First-principles data

| Compound | Symmetry | Case | Method | Electron affinity (EA) [eV] |
|---|---|---|---|---|
| (1 1 -2) B2 Co1 O6 Sr2 surface | C2/m | O-terminated, with O and Sr beneath, from the bulk band edges | HSE | 0.97 |
| (0 1 1) C1 Li1 Na1 O3 surface | P1 | Li-terminated, with Li and O beneath, from the bulk band edges | r²SCAN | -0.04 |
| high-temperature clinoenstatite (MgSiO3) | - | (0 1 0) slab, terminated by a half layer of O, with Mg beneath, from the bulk band edges | r²SCAN | 2.46 |
| (0 0 1) Cs2 I5 Li3 surface | C2/m | terminated by a half layer of I, with I and Li beneath, from the bulk band edges | HSE | 2.44 |
| CdSb2 | Pna21 | (110) surface, ending in Cd over CdSb2, from the bulk band edges | r²SCAN+rVV10 | 3.52 |
| (1 0 0) Cs1 F1 O3 S1 surface | P21/c | F-terminated, with O beneath, from the bulk band edges | HSE | 0.73 |
| (1 1 0) Br2 Cl2 Cu1 Rb2 surface | Cmce | terminated by a half layer of Cl, with a half layer of Br, a half layer of Rb, a half layer of Cu, a half layer of Rb, a half layer of Br, a half layer of Cl and Cl beneath, from the bulk band edges | r²SCAN+rVV10 | 5.38 |
| (1 1 0) C12H8Cl2CoN4S2 surface | P-1 | terminated by a half layer of H, with H beneath, from the bulk band edges | HSE | 2.77 |